compound; space group; case; theory; DOS near EF (about ±0.4 eV) [states/eV per atom]
Sc4IrPd3; P4/mmm; neutral Sc vacancy (next to 8 Pd and 6 Sc), 32-atom cell; GGA-PBEsol; 0.622